Simulation summary

With r2SCAN+rVV10, we obtain for CsRbTeO3 (P-3m1) an atomic volume of 23.5 Å³/atom.

With GGA-PBEsol, we obtain for zinc-blende FeN (#216) a computed band gap of 0.00 eV.

Calculations on BaPb3I8 (#166) with HSE yield a computed band gap of 2.95 eV.

Calculations on Li5NSe (#187) with r2SCAN+rVV10 yield a ΔHf of -0.72 eV per atom.